Calculated properties

Task: estimate the r2SCAN meta-GGA result for missing N atom near the interface of a SiO2 film on GaN(1-100) (0.6 Å into GaN from interface 2, local environment 3 Ga + 1 Si) (remark: one site in one model; a metastable level in HSE06; the defect moves or rebonds away from this site; includes a wider rearrangement of the stack; not converged with the cell's size; the same calculation in HSE06 missed its lab check).
Answer: E_t − E_v (+3/+2), GaN 0.95 eV and E_t − E_v (+2/+1), GaN 0.49 eV

Task: estimate the TASK result for interstitial hydrogen close to the interface between Al2O3 and GaN(0001) (depth 5.1 Å in amorphous Al2O3 from interface 1 (Ga-polar (0001) GaN/a-Al2O3), q = +1: bonded to 1 O, q = -1: bonded to 1 Al) (remark: one site in one model; a metastable level in HSE06; the H stays a proton, with its electrons on the stack's own atoms; the same calculation in HSE06 missed its lab check).
Answer: E_t − E_v (0/-1), GaN 0.58 eV